Q: What does HSE06 give for CeYS2 (R-3m, rhombohedral)?
A: The calculated E_gap is 0.0 eV.

Q: What does HSE06 give for SrAuSbTe3 (P21/m, monoclinic)?
A: The calculated E_gap is 0.8 eV.

Task: estimate the HSE06 result for Cu2AlSeS2 (Cc).
Answer: calculated E_gap 0.0 eV

Task: estimate the HSE06 result for FrY2CuS4 (Cmcm, orthorhombic).
Answer: calculated E_gap 2.0 eV

Q: What does HSE06 give for Sr2CoSbO6 (P21/c, monoclinic)?
A: The calculated E_gap is 2.8 eV.

Task: estimate the HSE06 result for Ba3Sb2 (P-3m1, trigonal).
Answer: calculated E_gap 0.6 eV

Q: What does r2SCAN+U give for Bi2MgCrO6 (P-1, triclinic)?
A: The calculated E_gap is 0.0 eV.

Q: What does r2SCAN+rVV10 give for C19H14N2 (P-1, triclinic)?
A: The calculated E_gap is 2.8 eV.

Task: estimate the r²SCAN result for shandite-type Ni3Pb2Se2 (R-3m, rhombohedral).
Answer: calculated E_gap 0.0 eV

Q: What does HSE06 give for CoUSe3 (Pnma)?
A: The calculated E_gap is 0.1 eV.

Q: What does HSE06 give for BaRuO4 (P21/c, monoclinic)?
A: The calculated E_gap is 2.5 eV.

Q: What does HSE06 give for Sc3GaTe2 (C2/m, monoclinic)?
A: The calculated E_gap is 0.0 eV.